First-principles data

Task: estimate the rev-vdW-DF2 result for the reaction Ir(EtCp)(chd)* → Ir(EtCp)* + chd* on Ir(100) (chd: 1,3-cyclohexadiene) (remark: a much lower path may exist; DFT didn't follow the whole path).
Answer: Ir-C bond length in the transition state (breaking bond) 2.63 Å, imaginary frequency of the transition state (magnitude, rigid slab) 113 1/cm, Q_ads^TS (Bader, net) -0.01 e and change in forward activation energy on including zero-point energy -0.20 eV